Simulation summary

Within DFT (r2SCAN), Ba5In [C2/m] is found to have a bulk modulus of 10 GPa.